DFT results

We ran r2SCAN molecular dynamics on one impact of a neutral 25 eV H atom on initially bare Si(100), with buckled dimers (p(2×2)), after adding 13.5 F per nm² (incident along the normal, aimed at a point 0.1 Å from the highest Si atom, on a line that passes 1.30 Å from F 0.8 Å above the top and 1.50 Å from F 0.6 Å above the top, slab at 0 K) (remark: the pseudopotentials make the closest collision's repulsion too low; one trajectory, not a mean) and found that its final kinetic energy Ek of the atoms left behind after a 75 fs simulation is 1.69 eV, its change in potential energy ΔU at the end of the trajectory, t = 75 fs is 1.37 eV and its cumulative energy removed by heat-bath damping at the end of the run (t = 75 fs) is 0.01 eV.